Be2GeS4 [#121]
functional: G0W0@r²SCAN
computed difference between the direct and fundamental G0W0 band gaps without excitonic effects: 0.65 eV

Sc3TiRu4 [#229]
functional: DFT-r2SCAN
net spin moment: 0.00 μB/atom

YIn6HfO12 [#148]
functional: DFT-r2SCAN
shear modulus of elasticity: 54 GPa
Young's modulus: 145 GPa

chalcopyrite zinc germanium arsenide [#122]
functional: DFT-HSE06
computed electronic band gap: 1.12 eV
observed: band gap = 1.15 eV (chalcopyrite, at Γ)

Pt3Cu2In3 [#63]
functional: DFT-r2SCAN
root mean square Fermi velocity: 8.44 10⁵ m/s
a-axis plasma energy ħω_p: 6.00 eV
b-axis plasma frequency: 6.12 eV
intraband plasma frequency for c-axis polarisation: 4.71 eV

Rb2GeCl6 [#225]
functional: r²SCAN+rVV10
V/N: 26.3 Å3/atom

ErInO3 [#161]
functional: DFT-HSE06
remark: 4f levels left out
computed smallest valence-to-conduction band separation at the same k-point: 4.18 eV
computed Eg^SOC: 4.14 eV

ZnAl2SiN4 [#31]
functional: DFT-HSE06
V/N: 10.3 Å3/atom

LaWB4 [#55]
functional: DFT-r2SCAN
shear modulus of elasticity: 172 GPa
Young's modulus: 402 GPa

Ag2GeTe3 [Cc], (111) surface
functional: r²SCAN+rVV10
remark: perhaps lowered by a distortion
γ_surf: 0.41 J/m²

LiMgCuGa [#186]
functional: DFT-r2SCAN
computed electronic band gap: 0.00 eV

ScIr3B [#221]
functional: r²SCAN+rVV10
net spin moment: 0.00 μB/atom

Li3CuH4 [#121]
functional: DFT-HSE06
heat of formation: -0.32 eV per atom

CuO [P3221]
functional: r²SCAN+U
net spin moment: 0.00 μB/atom

Sc3AlO [#221], spin-orbit: if heavy
functional: DFT-r2SCAN
phonon-limited resistivity at 300 K along the most conductive direction (r2SCAN, with any spin-orbit correction): 31.47 micro-ohm cm
r2SCAN electrical resistivity anisotropy ratio (max/min, including any SOC correction): 1.00
phonon-limited resistivity at 77 K from the Ziman formula (r2SCAN, including any spin-orbit correction): 3.09 micro-ohm cm
phonon-limited TCR at 300 K (r2SCAN, including any SOC correction): 0.400 % per K
τ_Drude (300 K, r2SCAN, SOC-corrected where applicable): 11.2 fs
Drude plasma frequency calculated with r2SCAN: 3.73 eV

AgMnSe2 [#122]
functional: DFT-r2SCAN
heat of formation: -0.47 eV per atom

Mg2SiB6 [P6/mmm]
functional: DFT-r2SCAN
V/N: 9.1 Å3/atom

Pt2ThSe4 [#128]
functional: DFT-r2SCAN
heat of formation: -0.97 eV per atom

Zn2FeWO6 [#1]
functional: r²SCAN+U
density ρ: 7.11 g cm⁻³
formation energy with respect to competing phases: 64 meV per atom

Tl3Au5S4 [#166]
functional: DFT-HSE06
computed electronic band gap: 0.89 eV

Rb2ZrAs2 [P42/mcm]
functional: r²SCAN+rVV10
V/N: 36.1 Å3/atom

HfMo6S8 [P-1]
functional: DFT-r2SCAN
heat of formation: -0.97 eV per atom

Mn3ScO6 [#73]
functional: DFT-r2SCAN
heat of formation: -2.50 eV per atom

Ba2V2O5 [P4/mmm]
functional: r²SCAN, from the optical spectrum
ħω_p (Drude): 2.61 eV

La2ScAlO6 [#148]
functional: DFT-r2SCAN
net spin moment: 0.00 μB/atom

BaInNb2O6 [Fm-3m]
functional: DFT-r2SCAN
shear modulus of elasticity: 101 GPa
Young's modulus: 257 GPa

BaAgCuSiTe4 [P31], temperature: 400
functional: DFT-HSE06
lattice thermal conductivity along the most conductive direction at 400 K from the Boltzmann transport equation with HSE06: 0.47 W/(m K)
average isotopically pure lattice thermal conductivity at 400 K (BTE, HSE06): 0.46 W/(m K)
proportion of heat-carrying phonon scattering due to 4-phonon interactions at 400 K (Peierls-Boltzmann equation, HSE06 hybrid functional): 14.9 %
Λ at κ_cum/κL = 0.5 (HSE06 phonon BTE, 400 K): 24.7 nm
a-axis lattice thermal conductivity at 400 K (BTE, HSE06): 0.47 W/(m K)
BTE-calculated LTC along the b axis at 400 K using HSE06: 0.47 W/(m K)

SrRhAl4Si2 [#123]
functional: r²SCAN, with independent particles
film extinction coefficient at 365 nm: 3.05
film n at 365 nm: 2.83

Na2CS3 [C2/c]
functional: DFT-r2SCAN
V/N: 26.5 Å3/atom

YBiTe3 [R-3m], temperature: 600, bands: hse06, carriers: holes, doping: 19
functional: r²SCAN's bands fitted to HSE06's (without spin-orbit coupling)
Eg (HSE06) of the input bands: 1.02 eV

cesium trivanadate (CsV3O8) [#11]
functional: r²SCAN+U
V/N: 14.7 Å3/atom

PoTe3O12 [#148]
functional: DFT-HSE06
computed electronic band gap: 2.09 eV